At the r2SCAN+rVV10 level, the (10-11) surface of La8GeAs3Se4 (R-3m) (ending in half a plane of La over GeAsSe2, 4 La and As2Se2 and, on the other side, ending in half a plane of La over As2Se2, 4 La and GeAsSe2) shows an average surface energy of 1.45 J m-2 and an average tensile surface stress (τ_11 + τ_22)/2 of 0.1 N/m. At the r2SCAN with HSE06 band edges level, O-site N (N_O) in aragonite-type PbCO3 (site 4c at 0.1 0.25 0.59, in the growth that favours it most) shows a formation energy ΔE_f with the Fermi level at the center of the bandgap of 2.24 eV. At the HSE06 level, a (10-1) slab of barium manganese oxide Ba2MnO3 (C2/c, No. 15) (BaMn-terminated, with BaO2 beneath, from the bulk band edges) shows an ionisation energy of 3.21 eV. According to r2SCAN+rVV10 with HSE06 band edges, a Cl self-interstitial (Cl_i) in WO2Cl2 (Pmc21, No. 26) (remark: further charges may be stable) has a (0/+) donor level above the valence band of 2.04 eV, a (0/+) donor level below the conduction band of 1.15 eV, a (-/0) acceptor level above the valence band of 2.89 eV and a (-/0) acceptor level below the conduction band of 0.31 eV.